Simulation summary

LiNi9O10 (P-1)
functional: r2SCAN
crystallographic density D_x: 6.51 g/cm3
decomposition energy (negative if stable): 11 meV atom⁻¹
energy of cohesion: 4.83 eV per atom
N(E_F): 0.30 per eV per atom

tetragonal CuTh2C2 (I4/mmm)
functional: r2SCAN
crystallographic density D_x: 10.21 g/cm3
decomposition energy (negative if stable): -29 meV atom⁻¹
energy of cohesion: 6.58 eV per atom
N(E_F): 0.46 per eV per atom

tetragonal ZnTi3N (P4/mbm)
functional: r2SCAN
crystallographic density D_x: 5.43 g/cm3
energy of cohesion: 5.05 eV per atom
N(E_F): 0.649 per eV per atom

tetragonal SnDy5Se4 (I4/m)
functional: r2SCAN+rVV10
crystallographic density D_x: 8.42 g/cm3
decomposition energy (negative if stable): -1 meV atom⁻¹
N(E_F): 0.36 per eV per atom

YbZnIn (P63/mmc)
functional: r2SCAN
crystallographic density D_x: 8.62 g/cm3
decomposition energy (negative if stable): 13 meV atom⁻¹
energy of cohesion: 2.44 eV per atom
N(E_F): 0.68 per eV per atom

orthorhombic ZnMg2SeS2 (Cmc21)
functional: r2SCAN
crystallographic density D_x: 3.13 g/cm3
decomposition energy (negative if stable): 36 meV atom⁻¹
energy of cohesion: 3.59 eV per atom

TaNb12In3 (Fm-3)
functional: r2SCAN
crystallographic density D_x: 9.16 g/cm3
decomposition energy (negative if stable): -8 meV atom⁻¹
energy of cohesion: 5.85 eV per atom
N(E_F): 1.10 per eV per atom

TaV3O6 (R3)
functional: r2SCAN+U
crystallographic density D_x: 6.59 g/cm3
decomposition energy (negative if stable): -15 meV atom⁻¹

cubic AcSb (Fm-3m)
functional: r2SCAN+rVV10
crystallographic density D_x: 7.46 g/cm3
decomposition energy (negative if stable): -331 meV atom⁻¹
energy of cohesion: 4.82 eV per atom

triclinic Ca3MgFe2C6O18 (P-1)
functional: r2SCAN+U
crystallographic density D_x: 3.14 g/cm3
decomposition energy (negative if stable): 1 meV atom⁻¹

monoclinic ZrY3N4 (C2/m)
functional: r2SCAN
crystallographic density D_x: 6.21 g/cm3
decomposition energy (negative if stable): 1 meV atom⁻¹
energy of cohesion: 6.62 eV per atom
N(E_F): 0.16 per eV per atom

monoclinic copper(I) telluride (C2/m)
functional: r2SCAN+rVV10
crystallographic density D_x: 7.51 g/cm3
decomposition energy (negative if stable): 13 meV atom⁻¹
energy of cohesion: 3.62 eV per atom
N(E_F): 0.23 per eV per atom
measured: Cu2Te (hexagonal, P6/mmm): density = 7.27 g/cm³; Cu2Te (phase not stated): cohesive energy = 3.18 eV per atom (heats of formation)